{"formula": "(10-10) delta′-niobium mononitride surface", "sg": "P6_3/mmc", "case": "10.3 Å film", "measured": "NbN (phase not stated): work function 3.92 eV", "xc": "DFT (PBEsol)", "work function [eV]": 3.6}
{"formula": "CsRb3Au4", "sg": "P4/mmm", "xc": "DFT (PBE)", "K_0 [GPa]": 11}